LaPPt (P6_3/mmc, hexagonal) (wavelength: 633, thickness: 10) was studied in r2SCAN, where its chroma √(a*² + b*²) equals 2, its integrated solar absorptance A_sol of an optically flat surface equals 56 %, its daylight transmittance at a film thickness of 10 nm equals 40 %, its width of the spectral range with hyperbolic behavior equals 0.00 eV and its reflectivity difference ΔR between polarisations at λ = 633 nm equals 1 points.